r2SCAN gives orthorhombic MgZnCdSe<sub>2</sub>Te [Cmc2<sub>1</sub>, No. 36] an electron effective mass m* of 0.15 m₀.

PBEsol gives monoclinic Cs<sub>2</sub>Na<sub>2</sub>Tl<sub>2</sub>BiSb [Pm, No. 6] (remark: doubtful: the gap is so narrow that the bands may be inverted) an electron effective mass m* of 0.32 m₀.

LDA gives tetragonal CaMg<sub>2</sub>CdTe<sub>2</sub>Se<sub>2</sub> [I4/mmm, No. 139] an electron effective mass m* of 0.23 m₀.

HSE12 gives Bi5SbSe3Te6 [Cm] an electron effective mass m* of 0.13 m₀.

r2SCAN+rVV10 predicts that a freestanding sheet of hexagonal SnAt<sub>2</sub> [P6<sub>3</sub>mc, No. 186] (3-layer-thick film) has an electron effective mass m* of 0.18 m₀.

r2SCAN gives Pb5SSe3Te [Cm] (remark: doubtful) an electron effective mass m* of 0.16 m₀.

r2SCAN+D3(BJ)-ATM predicts that monoclinic ZnCd<sub>5</sub>S<sub>5</sub>Se [P2, No. 3] has an electron effective mass m* of 0.15 m₀.

r2SCAN+D4+SOC gives monoclinic In<sub>6</sub>Ga<sub>2</sub>TeSe<sub>7</sub> [Cm, No. 8] an electron effective mass m* of 0.13 m₀.

r2SCAN predicts that In2PSb [I-42d] has an electron effective mass m* of 0.03 m₀.

r2SCAN gives CsRbPdH2 [Cmcm] an electron effective mass m* of 0.40 m₀.

HSE06 gives orthorhombic Al<sub>2</sub>AsSb [Pmc2<sub>1</sub>, No. 26] an electron effective mass m* of 0.19 m₀.

r2SCAN-L gives rhombohedral MgGa<sub>2</sub>HfO<sub>6</sub> [R3, No. 146] an electron effective mass m* of 0.39 m₀.

PBEsol predicts that triclinic Ag<sub>2</sub>AlGaSSe<sub>3</sub> [P1, No. 1] has an electron effective mass m* of 0.11 m₀.

rev-vdW-DF2 gives a freestanding sheet of trigonal discandium trisulfide [P-3m1, No. 164] (3-layer-thick film) an electron effective mass m* of 0.80 m₀.

HSE06+D3(BJ) predicts that a freestanding sheet of monoclinic aurous iodide [C2/m, No. 12] (1L nanosheet) (remark: doubtful) has an electron effective mass m* of 1.19 m₀.

HSE06 gives orthorhombic CdZn<sub>3</sub>STe<sub>3</sub> [Amm2, No. 38] an electron effective mass m* of 0.15 m₀.

BEEF-vdW gives rhombohedral ZrBrCl [R3m, No. 160] an electron effective mass m* of 0.79 m₀.

r2SCAN+rVV10 gives a freestanding sheet of rhombohedral magnesium diiodide [R-3m, No. 166] (3-layer-thick film) an electron effective mass m* of 0.40 m₀.

r2SCAN gives monoclinic BaSrLaTaO<sub>6</sub> [Cm, No. 8] an electron effective mass m* of 0.90 m₀.

r2SCAN gives cubic ZrAuGa [F-43m, No. 216] an electron effective mass m* of 0.45 m₀.

HLE17 predicts that a sheet of Mg3Sn5O8 [Cmm2] (2 layers) has an electron effective mass m* of 1.93 m₀.

rVV10 gives a freestanding sheet of orthorhombic HRhS<sub>2</sub> [Pmn2<sub>1</sub>, No. 31] (2-layer-thick film) (remark: doubtful) an electron effective mass m* of 0.23 m₀.

SCAN predicts that alpha-PbO2-type germanium oxide [Pbcn, No. 60] has an electron effective mass m* of 0.24 m₀.

r2SCAN predicts that Br₁₂Ir₂KNa₂Rb₃ [#8] (remark: doubtful) has an electron effective mass m* of 0.95 m₀.